Simulation summary

Crystal & Space group & Theory & Result \\
\hline
Fe2 O4 Y1 & C2/m, monoclinic & r2SCAN+U & elastic stiffness C11 237 GPa; elastic stiffness C12 124 GPa; elastic stiffness C13 129 GPa; elastic stiffness C22 238 GPa; elastic stiffness C23 121 GPa; elastic stiffness C33 215 GPa \\
C$_{12}$H$_{10}$Cl$_2$N$_2$ & P2$_1$/c, monoclinic & r2SCAN + spin-orbit coupling & valence-band spin splitting 0.00 meV; coefficient α of the SOC-induced valence-band spin splitting 0.00 eV Å; conduction band spin-splitting energy 0.00 meV; spin-splitting coefficient α$_{CB}$ 0.00 eV Å \\
Rb4AuCl3 & Cmmm & r2SCAN+rVV10 & E(VB) − E(VB−1) 0.95 eV \\
Sc4MgPd5 & P4/mmm & r²SCAN & modulus of rigidity 40.7 GPa; Young's modulus E 109 GPa; Poisson's ratio 0.34; ρ 7.00 g/cc; K 116 GPa; A$_U$ 0.16 \\
Cs1 Rb1 Se1 & Pnma, orthorhombic & r2SCAN+rVV10 & electron DOS effective mass 0.28 m₀; conduction-band effective DOS at 300 K 3.8e+18 cm⁻³; ΔE to next CB 0.62 eV; effective hole mass 2.4 m₀; valence-band density-of-states effective mass 2.6 m₀; N$_v$ at 300 K 1.1e+20 cm⁻³ \\
SrV4O9 & P4/n & HSE & highest V on-site moment magnitude within atom-centered spheres 0.70 Bohr magnetons \\
Fr1 Gd1 Hg1 Se3 & Cmcm, orthorhombic & r2SCAN+rVV10 & largest sphere-integrated spin magnetisation 6.99 Bohr magnetons; min E(other magnetic orders) − min E(altermagnetic orders) -1.1 meV per magnetic atom \\
Ba2 Ca1 Cu1 F14 Ni2 & C2/c, monoclinic & r2SCAN+U & largest sphere-integrated spin magnetisation 0.93 Bohr magnetons; mean spin splitting ⟨ΔE$_s$⟩ of the filled bands (topmost 1 eV) 0.011 eV; mean spin-splitting energy over the first 1 eV of the unoccupied bands 0.019 eV; min E(other magnetic orders) − min E(altermagnetic orders) 0.1 meV per magnetic atom \\